gaseous TiCpMe⁺, doublet, cation of: (cyclopentadienyl)(methyl)titanium | ωB97X-D3(BJ) | net Hirshfeld charge on the Ti atom 0.77 e | Hirshfeld (stockholder) charge of coordinated cyclopentadienyl 0.30 e | q$_{Hirshfeld}$(CH₃) -0.07 e | Hirshfeld spin population ρ$_{spin}$(Ti) 0.99 | Hirshfeld spin population of the cyclopentadienyl (Cp) group 0.04 | methyl Hirshfeld spin population -0.03
gaseous Ti(GeH3)Cl3, name: trichloro(germyl)titanium | ωB97X-D3(BJ) | net Hirshfeld charge on the Ti atom 0.35 e | Hirshfeld charge on the germyl ligand 0.02 e | q$_{Hirshfeld}$ per Cl atom -0.12 e
gaseous Ti(OMe)⁻, triplet, anion of: methoxotitanium | ωB97X-D3(BJ) | net Hirshfeld charge on the Ti atom -0.58 e | methoxo ligand charge (Hirshfeld) -0.42 e | Hirshfeld spin population ρ$_{spin}$(Ti) 1.97 | Hirshfeld ρ$_{spin}$(OCH₃) 0.03
gaseous TiCl(OMe)2, name: chlorodimethoxotitanium | ωB97X-D3(BJ) | net Hirshfeld charge on the Ti atom 0.58 e | net Hirshfeld charge on the Cl atom -0.26 e | Hirshfeld charge on each methoxy ligand -0.16 e | Hirshfeld spin population ρ$_{spin}$(Ti) 0.99 | Hirshfeld spin population ρ$_{spin}$(Cl) 0.01 | Hirshfeld α − β electron population on each methoxo ligand 0
gaseous TiCl3(NEt2), name: trichloro(diethylamido)titanium | ωB97X-D3(BJ) | net Hirshfeld charge on the Ti atom 0.42 e | minimum Hirshfeld charge on a single Cl atom -0.19 e | maximum Hirshfeld partial charge among the Cl atoms -0.15 e | Hirshfeld charge on the NEt2 ligand 0.09 e
gaseous TiH2, name: titanium dihydride | ωB97X-D3(BJ) | net Hirshfeld charge on the Ti atom 0.42 e | q$_{Hirshfeld}$ per H atom -0.21 e | Hirshfeld spin population ρ$_{spin}$(Ti) 2.02 | spin population (Hirshfeld) of each hydrogen atom -0.01
gaseous TiCl3⁻, triplet, anion of: titanium trichloride | ωB97X-D3(BJ) | net Hirshfeld charge on the Ti atom 0.16 e | minimum Hirshfeld charge on a single Cl atom -0.40 e | maximum Hirshfeld partial charge among the Cl atoms -0.37 e | Hirshfeld spin population ρ$_{spin}$(Ti) 1.88 | lowest integrated spin density on a single Cl atom (Hirshfeld partitioning) 0.02 | maximum Hirshfeld N$_{α}$ − N$_{β}$ on one Cl atom 0.05
gaseous Ti(OH)4⁺, doublet, cation of: tetrahydroxotitanium | ωB97X-D3(BJ) | net Hirshfeld charge on the Ti atom 0.83 e | min. Hirshfeld charge, single OH ligand -0.05 e | maximum OH ligand charge (Hirshfeld) 0.32 e | Hirshfeld spin population ρ$_{spin}$(Ti) -0.01 | lowest Hirshfeld spin on a single OH ligand 0.00 | maximum Hirshfeld spin population on a single hydroxo ligand 0.94
gaseous TiCp(OMe)2, name: (cyclopentadienyl)dimethoxotitanium | ωB97X-D3(BJ) | net Hirshfeld charge on the Ti atom 0.45 e | Hirshfeld (stockholder) charge of coordinated cyclopentadienyl -0.03 e | Hirshfeld charge on each methoxy ligand -0.21 e | Hirshfeld spin population ρ$_{spin}$(Ti) 0.93 | Hirshfeld spin population of the cyclopentadienyl (Cp) group 0.07 | Hirshfeld α − β electron population on each methoxo ligand 0
gaseous Ti(SiMe3)Cl3⁻, doublet, anion of: trichloro(trimethylsilyl)titanium | ωB97X-D3(BJ) | net Hirshfeld charge on the Ti atom 0.21 e | Hirshfeld charge on the trimethylsilyl ligand -0.29 e | minimum Hirshfeld charge on a single Cl atom -0.33 e | maximum Hirshfeld partial charge among the Cl atoms -0.28 e | Hirshfeld spin population ρ$_{spin}$(Ti) 0.92 | Hirshfeld spin population on the trimethylsilyl ligand 0.01
gaseous TiClBr2⁺, singlet, cation of: dibromochlorotitanium | ωB97X-D3(BJ) | net Hirshfeld charge on the Ti atom 0.71 e | net Hirshfeld charge on the Cl atom 0.05 e | q$_{Hirshfeld}$ per Br atom 0.12 e
gaseous TiCl4(NMe3), name: tetrachloro(trimethylamine)titanium | ωB97X-D3(BJ) | net Hirshfeld charge on the Ti atom 0.39 e | minimum Hirshfeld charge on a single Cl atom -0.16 e | maximum Hirshfeld partial charge among the Cl atoms -0.14 e | Hirshfeld charge on the trimethylamine ligand 0.20 e
gaseous TiH3Cl⁻, doublet, anion of: chlorotrihydridotitanium | ωB97X-D3(BJ) | net Hirshfeld charge on the Ti atom 0.10 e | q$_{Hirshfeld}$ per H atom -0.24 e | net Hirshfeld charge on the Cl atom -0.37 e | Hirshfeld spin population ρ$_{spin}$(Ti) 0.97 | spin population (Hirshfeld) of each hydrogen atom 0.01 | Hirshfeld spin population ρ$_{spin}$(Cl) 0.02
gaseous Ti(NH2)3(NMe2)⁺, doublet, cation of: triamido(dimethylamido)titanium | ωB97X-D3(BJ) | net Hirshfeld charge on the Ti atom 0.66 e | least positive Hirshfeld partial charge on an amido (NH2) ligand -0.03 e | maximum amido ligand charge (Hirshfeld) -0.02 e | Hirshfeld group charge q(NMe₂) 0.42 e | Hirshfeld spin population ρ$_{spin}$(Ti) -0.02 | minimum Hirshfeld spin population on a single amido ligand 0.00
gaseous Ti(NH2)(NMe2)2, name: amidobis(dimethylamido)titanium | ωB97X-D3(BJ) | net Hirshfeld charge on the Ti atom 0.46 e | Hirshfeld group charge q(NH2) of the amido ligand -0.20 e | net Hirshfeld charge of each dimethylamido group -0.13 e | Hirshfeld spin population ρ$_{spin}$(Ti) 0.99 | Hirshfeld spin population on the NH2 ligand 0.00 | Hirshfeld spin population on each NMe2 ligand 0.00
gaseous TiMeCl⁻, doublet, anion of: chloro(methyl)titanium | ωB97X-D3(BJ) (remark: a ground state's spin is unsure) | net Hirshfeld charge on the Ti atom -0.18 e | q$_{Hirshfeld}$(CH₃) -0.41 e | net Hirshfeld charge on the Cl atom -0.41 e | Hirshfeld spin population ρ$_{spin}$(Ti) 1.02 | methyl Hirshfeld spin population -0.02 | Hirshfeld spin population ρ$_{spin}$(Cl) 0.00
gaseous Ti(NMe2)(OH)3, name: (dimethylamido)trihydroxotitanium | ωB97X-D3(BJ) | net Hirshfeld charge on the Ti atom 0.64 e | Hirshfeld group charge q(NMe₂) -0.06 e | Hirshfeld partial charge of each hydroxide ligand -0.20 e
gaseous TiF(OH)3⁺, doublet, cation of: fluorotrihydroxotitanium | ωB97X-D3(BJ) | net Hirshfeld charge on the Ti atom 0.88 e | net Hirshfeld charge on the F atom -0.18 e | min. Hirshfeld charge, single OH ligand -0.02 e | maximum OH ligand charge (Hirshfeld) 0.34 e | Hirshfeld spin population ρ$_{spin}$(Ti) 0.00 | Hirshfeld spin population ρ$_{spin}$(F) 0.00
gaseous Ti(NEt2)⁺, triplet, rearranged, cation of: (diethylamido)titanium | ωB97X-D3(BJ) | net Hirshfeld charge on the Ti atom 0.67 e | Hirshfeld spin population ρ$_{spin}$(Ti) 1.94
gaseous Ti(O)H2, name: dihydridooxotitanium | ωB97X-D3(BJ) | net Hirshfeld charge on the Ti atom 0.71 e | net Hirshfeld charge on the O atom -0.38 e | q$_{Hirshfeld}$ per H atom -0.17 e
gaseous TiCpCl2⁺, singlet, cation of: dichloro(cyclopentadienyl)titanium | ωB97X-D3(BJ) | net Hirshfeld charge on the Ti atom 0.60 e | Hirshfeld (stockholder) charge of coordinated cyclopentadienyl 0.48 e | q$_{Hirshfeld}$ per Cl atom -0.04 e
gaseous TiFCl⁺, doublet, cation of: chlorofluorotitanium | ωB97X-D3(BJ) | net Hirshfeld charge on the Ti atom 1.16 e | net Hirshfeld charge on the F atom -0.15 e | net Hirshfeld charge on the Cl atom -0.01 e | Hirshfeld spin population ρ$_{spin}$(Ti) 1.00 | Hirshfeld spin population ρ$_{spin}$(F) -0.01 | Hirshfeld spin population ρ$_{spin}$(Cl) 0.00
gaseous TiCpF, name: (cyclopentadienyl)fluorotitanium | ωB97X-D3(BJ) | net Hirshfeld charge on the Ti atom 0.44 e | Hirshfeld (stockholder) charge of coordinated cyclopentadienyl -0.11 e | net Hirshfeld charge on the F atom -0.33 e | Hirshfeld spin population ρ$_{spin}$(Ti) 1.80 | Hirshfeld spin population of the cyclopentadienyl (Cp) group 0.18 | Hirshfeld spin population ρ$_{spin}$(F) 0.02
gaseous Ti(SH)2⁻, doublet, anion of: bis(sulfanyl)titanium | ωB97X-D3(BJ) (remark: a ground state's spin is unsure) | net Hirshfeld charge on the Ti atom -0.20 e | Hirshfeld charge on each SH ligand -0.40 e | Hirshfeld spin population ρ$_{spin}$(Ti) 1.02 | Hirshfeld spin population on each sulfanyl ligand -0.01